Simulation summary

ordered Hg0.5Zn0.5S in Pmc2_1, orthorhombic, at 300 K
functional: r2SCAN
median group speed of heat-carrying modes in the direction of best heat conduction: 1.7 km/s
median relaxation time τ of the heat carriers in the direction of maximum thermal conductivity: 4.8 ps

Gd2MoO6 in C2/c, monoclinic
functional: r2SCAN
average linear coefficient of thermal expansion (CTE) at 100 K: 5.4 ppm/°C
average linear coefficient of thermal expansion (CTE) at 200 K: 8.7 ppm/°C
average linear coefficient of thermal expansion (CTE) at 300 K: 9.9 ppm/°C
average linear coefficient of thermal expansion (CTE) at 400 K: 10.5 ppm/°C
average linear coefficient of thermal expansion (CTE) at 500 K: 10.8 ppm/°C
average linear coefficient of thermal expansion (CTE) at 700 K: 11.1 ppm/°C

low-temperature trivanadium pentoxide
functional: r²SCAN+U
V rms displacement from equilibrium along a, ⟨u_a²⟩^(1/2), at 298 K: 0.058 angstrom
root-mean-square displacement of vanadium atoms along b at 298 K: 0.058 angstrom
rms vibrational amplitude of vanadium in the c direction at 298 K: 0.059 angstrom
O rms displacement from equilibrium along a, ⟨u_a²⟩^(1/2), at 298 K: 0.071 angstrom
root-mean-square displacement of oxygen atoms along b at 298 K: 0.068 angstrom
rms vibrational amplitude of oxygen in the c direction at 298 K: 0.072 angstrom

chalcostibite copper antimony disulfide in Pnma, orthorhombic
functional: r²SCAN and r²SCAN+rVV10
static εr: 23.0
expt.: static permittivity 100 (295 K, at 10 GHz, along chain axis)